First-principles data

## AuCoSe2 (R3m, rhombohedral)
revPBE results
formation energy per atom: 0.08 eV per atom

## Cr3ZnN (Pm-3m)
GGA-PBE results
remark: doubtful: a missing or small moment may come from starting with too little spin, or none
formation energy per atom: -0.15 eV per atom

## Ge3Si3N8 (P-6, hexagonal)
LDA results
remark: doubtful: it includes the strain energy of another functional's geometry
formation energy per atom: -1.01 eV per atom

## Mo2SeTe3 (P3m1, trigonal)
rVV10 results
formation energy per atom: -0.26 eV per atom